orthorhombic Co₂PtPd (Cmmm) by PBE -> computed energy band gap 0.0 eV
Ge2SbAlSe5 (P3m1), +1.6% biaxial strain in the (0001) plane by LDA -> computed direct band gap 0.473 eV
cubic perovskite BaTiO₃ by r²SCAN+rVV10 -> computed direct band gap 2.286 eV; vs lab value: band gap 3.41 eV (thermal gap from high-temperature equilibrium conductivity (above 600 C), conductivity minimum vs PO2)
Cd5ZnS3Se3 (P3m1) by Stillinger-Weber (force field) -> minimum optical phonon frequency ω_min at the Γ point (imaginary modes negative) 38.00 cm⁻¹
orthorhombic CoNiGe₂ (Pmc2₁), +2.25% shear deformation between [100] and [010] by MACE-MPA-0 (machine-learned potential) -> E(ε) − E(0) 1.914 meV/atom, shearing stress 2.017 GPa
tetragonal Ta₂Si (I4/mcm), +2% biaxial strain parallel to (100) by LDA -> mean atomic volume 16 Å³/atom
WMoS2Te2, sheet, +1% biaxial strain in its plane by r2SCAN -> mh* (harmonic average over directions) 0.490 m_e, E(ε) − E(0) 2.441 meV/atom, average in-plane stress (tensile positive) 1.262 N/m
tetragonal ordered InAs₀.₄Sb₀.₆ (I4̄m2) by LDA -> mean atomic volume 31 Å³/atom
rhombohedral Cr₃PO₇ (R3m) by PBE -> DOS within ~0.4 eV of EF 0.296 states/eV per atom, spin polarization near the Fermi level 99.61 %, largest local magnetic moment (spin contribution) 2.875 μ_B
monoclinic ordered In₀.₅GaAl₀.₅O₃ (Cm) by SevenNet-l3i5 (machine-learned potential) (remark: without LO-TO splitting) -> highest phonon wavenumber at q = 0 (without LO–TO splitting) 730 cm⁻¹
monoclinic Ge₇Si₅ (Cm) by GLLB-SC -> mh* (harmonic average over directions) 0.146 m_e
orthorhombic ordered Ba₀.₅Sr₀.₅HfO₃ (Imm2) by MS2 (remark: doubtful: it includes the strain energy of another functional's geometry) -> formation energy from the elements -3.5 eV atom⁻¹